First-principles data

* Zr₃TiN (R-3m), O_N center, 1 out of 7: PBEsol energy of substitution -1.99 eV